DFT results

We ran DFT-LDA on a neutral Y antisite on the Ga site (Y<sub>Ga</sub>) in YCu<sub>2</sub>Ga<sub>2</sub> (I4/mmm) (pure-element reservoirs, 25-atom supercell) (remark: doubtful: it includes the strain energy of another functional's geometry) and found that its E<sub>f</sub> is 1.4 eV.
We ran r2SCAN meta-GGA on a neutral Ti vacancy in TiCo7 (Fm-3m) (32-atom cell, Ti-rich) (remark: doubtful) and found that its E<sub>f</sub> is 2.3 eV.
When a neutral B vacancy in Ba2SrB2O6 (C2/m) (33-atom cell, from the pure elements) is calculated with r2SCAN meta-GGA, the E<sub>f</sub> is 11.0 eV.
We ran r²SCAN+rVV10 on a neutral Rb interstitial in RbKAlF5 (Pmmm) (32-atom cell, from the pure elements) (remark: doubtful) and found that its E<sub>f</sub> is 1.1 eV.